| formula | case | method | remark | result |
|---|---|---|---|---|
| CuAu-I ordered InGaAs2 | vacancy-Te pair (V_In–Te_As), In and Ga in alternate (001) planes (the real alloy is mostly random), charge -2, atom: As with 2 Ga at 2.45 to 2.46 Å and 1 In at 2.61 Å, 2.2 Å from the defect | HSE06 ΔSCF on r2SCAN geometries | such values missed their lab check; one k-point can split like atoms by about 0.3 eV | change in arsenic 3d binding energy from its perfect-crystal value -0.95 eV |
| ZB GaAs | Mg-Ga pair (Mg_Ga–Ga_As), charge +3, atom: As with 4 Ga at 2.49 to 2.53 Å and 1 Mg at 2.74 Å, 2.7 Å from the defect | HSE06 ΔSCF on r2SCAN geometries | such values missed their lab check; one k-point can split like atoms by about 0.3 eV | change in arsenic 3d binding energy from its perfect-crystal value 0.81 eV |
| Al2O3/As-terminated GaAs(001) | As atom (bonded to 1 As at 2.51 Å and 2 Ga at 2.52 to 2.56 Å; 0.0 Å from the defect's centre; 0.8 Å into the GaAs from the interface) at an As dangling bond (backed by two Ga) (charge +1; 0.8 Å into the GaAs from the interface) in a stack | r2SCAN ΔSCF on HSE06 geometries | atoms' shifts narrowly missed their lab check; one small model of the interface | change in the same atom's As 3d binding energy on introducing the defect 0.26 eV |